Calculated properties

crystal; space group; case; method; density of states within about 0.4 eV of the Fermi level [states/eV per atom]
AlNi3Te4Br4; P1; -; DFT (LDA); 0.668
Zr2PS2; #166; point defect Se_S, substituted fraction x = 1/14; BEEF-vdW; 0.346